First-principles data

Compound & Space group & Case & experiment & Theory & Remark & Result \\
\hline
IrNiSi2 & Pmn21 & neutral point defect V(Si) (site 2 of 2), relative to the pure elements, supercell of 32 atoms & - & PET-OMat-S (machine-learned potential) & - & defect formation enthalpy ΔHf 2.56 eV \\
3R-MoS2 & - & two-dimensional (2D) nanosheet, 1 layer thick & MoS2 (P63/mmc): electron affinity = 4 eV & DFT-LDA & - & EA 4.31 eV \\
NbPtSSe3 & P3m1 & neutral point defect Se(S), periodic cell with 24 atoms & - & GFN1-xTB (tight binding) & - & N(E) within ~0.4 eV of EF 0.824 states/eV per atom \\
ordered In0.25Ga0.25Al0.5N & Cm & (010) facet, 4.8 Å thick layer & - & PBE0@PBE & - & calculated lowest direct band-gap energy E_dir 2.947 eV \\
ordered CdS0.5Te0.5 & R3m & (11-20) facet, 6.7 Å thick layer & - & PBE0@PBE & - & calculated lowest direct band-gap energy E_dir 2.909 eV \\
BiSbTe3 & P2/m & - & - & SevenNet-0+D3(BJ) (machine-learned potential) & - & Voigt–Reuss–Hill shear modulus 13.22 GPa; isotropic Young's modulus in the Voigt–Reuss–Hill (VRH) scheme 35.98 GPa; Poisson's ratio (Hill) 0.361 \\
Ge3Si & P-4m2 & Ga substituting for Ge (next to 4 Ge), 1 in 24 & - & DFT (PBEsol) & doubtful: it includes the strain energy of another functional's geometry & energy of substitution 0.07 eV \\
TiNiSi2 & Pmn21 & (100) facet, 7.6 Å thick layer & - & r2SCAN meta-GGA & - & N(E) within ~0.2 eV of EF 0.427 states/eV per atom \\
In2NAs & P3m1 & - & - & DFT (PBEsol) & - & a-axis length 3.863 Å; c 6.581 Å; calculated density 6.221 g/cc; average nearest-neighbor distance 2.290 Å; smallest interatomic separation 2.161 Å \\
Hg2STe & P-4m2 & P substituting for S, under -0.5% of biaxial strain in the (001) plane, 1 in 8 & - & DFT (PBE) & - & a-axis length 4.461 Å; c 6.332 Å; average distance from the dopant site to its 4 nearest neighbors 2.505 Å; relative variation of the volume per atom -0.284 % \\
CoNi2 & - & thin (0001)-oriented layer, approximately 12 Å thick, {111} in cubic notation & - & optB88-vdW & - & WF 4.91 eV \\
Mo & Im-3m & (001) facet, 9.5 Å thick layer & Mo (bcc, Im-3m): mean surface energy = 2.2 J/m² & PET-OMat-S (machine-learned potential) & - & surface energy γ 3.14 J m⁻² \\
Mg2Ti3O8 & P63mc & Ag substituting for Mg (4-fold site), 1 in 4 & - & DFT (PBEsol) & - & a-axis length 5.935 Å; c 9.562 Å; average distance from the dopant site to its 4 nearest neighbors 2.115 Å; relative variation of the volume per atom 3.022 % \\
ordered Mg0.5Zn0.5Cl2 & - & two-dimensional (2D) nanosheet & - & DFT (PBEsol) & - & calculated energy gap 4.41 eV \\
NaTiNBr & R3m & - & - & DFT (PBEsol) & - & a-axis length 3.305 Å; c 20.04 Å \\
SrRuO3 & Pnma & (100) facet, 5.5 Å thick layer & - & DFT (PBE) & doubtful: it includes the strain energy of another functional's geometry & surface energy γ 0.93 J m⁻² \\
LaRu2P2 & I4/mmm & (101) facet, 11.3 Å thick layer & - & DFT (PBEsol) & - & surface energy γ 1.74 J m⁻² \\
TiGeSi & P2/c & (001) facet, 8.6 Å thick layer & - & DFT (PBEsol) & - & average nearest-neighbor distance 2.526 Å; film thickness (nucleus to nucleus) 6.920 Å; smallest interatomic separation 2.432 Å \\
LiMg2Pt & R-3m & at a (111) biaxial strain of +2% & - & DFT (PBEsol) & - & N(E) within ~0.4 eV of EF 0.357 states/eV per atom \\
Si5C & I-4m2 & N substituting for C, 1 in 5 & - & LAK & - & N(E) within ~0.4 eV of EF 0.087 states/eV per atom \\
TiMoS4 & P-6m2 & vanadium incorporated on the Mo sublattice, site fraction 1/4 & - & PBE+D3(BJ) & - & N(E) within ~0.4 eV of EF 0.389 states/eV per atom \\
ordered Mg0.125Cd0.375Hg0.25Zn0.25Te & C2 & - & - & PET-OMat-S+D3(BJ) (machine-learned potential) & - & bulk modulus K 41 GPa \\
A15 Mo3Os & - & neutral point defect Os(Mo), supercell of 32 atoms, under molybdenum-rich conditions & - & SevenNet-0 (machine-learned potential) & - & defect formation enthalpy ΔHf 0.88 eV \\
Al4NAs2Sb & Pmm2 & - & - & HSE06 hybrid DFT & - & calculated energy gap 0.38 eV \\
ordered Hf0.5Zr0.5O2 & Pmmn & (010) facet, 7.2 Å thick layer & - & HSE06@PBE & - & calculated energy gap 5.47 eV \\
alpha-NbPd3 & - & (100) facet, 3.9 Å thick layer & - & PET-MAD-S 1.6 (machine-learned potential) & - & surface energy γ 2.05 J m⁻² \\
rock-salt InN & Fm-3m & neutral N vacancy, 32-atom cell, In-rich & - & DFT (PBE) & - & defect formation enthalpy ΔHf 1.55 eV \\
ordered ZnS0.5Se0.5 & R3m & (11-20) facet, 5.8 Å thick layer & - & DFT (PBE) & doubtful: it includes the strain energy of another functional's geometry & surface energy γ 0.36 J m⁻² \\
ordered Na0.75Li1.25O & P-43m & - & - & mBJ & doubtful & hole effective mass (harmonic mean over directions) 2.748 m_e \\
Al3InN4 & Pmmm & - & - & DFT-LDA & - & volume 9.2 Å^3/atom \\
Mn2SeSO8 & Amm2 & - & - & DFT (PBE) & - & total magnetic moment per atom 0.83 μB/atom \\
LiSnCl3 & R3c & neutral Li-on-Sn antisite, 30-atom cell & - & HSE06@PBE & doubtful & calculated widest gap in the density of states around EF 2.678 eV; calculated energy gap between occupied and unoccupied states 0.898 eV; net μ_spin per cell 0.998 μB; max. atomic spin moment ms 0.233 μB \\